Simulation summary

gaseous Nb(O)Me3 | PBE0-D3(BJ) (remark: a structure keeps a stray imaginary mode) | electric dipole moment 2.74 D | HOMO level -8.07 eV | calculated HOMO–LUMO gap 6.44 eV | ZPE 278.2 kJ/mol | S⦵(298 K) 406 J/(mol K) | harmonic wavenumber of the strongest infrared band 1034 1/cm
gaseous [In(vinyl)3]2 | PBE0-D3(BJ) | electric dipole moment 0.00 D | HOMO level -7.08 eV | calculated HOMO–LUMO gap 5.87 eV | ZPE 657.8 kJ/mol | S⦵(298 K) 648 J/(mol K) | harmonic wavenumber of the strongest infrared band 462 1/cm